DFT results

Zn-doped anatase TiO2 with 1 Zn substituting for Ti and 1 oxygen vacancy per 12 formula units, lowest arrangement found, stress-free, space group Cm by HSE06 on r2SCAN+rVV10 geometries (remark: not checked against measurements) -> calculated band gap 4.08 eV
Y-doped wurtzite AlN with Y on 33.3% of cation sites, (0001) film at -3% biaxial strain, one quasi-random Al32Y16N48 cell by DFT-PBEsol (remark: the same calculation in HSE06 missed its lab check) -> calculated band gap (counting any defect levels) 2.76 eV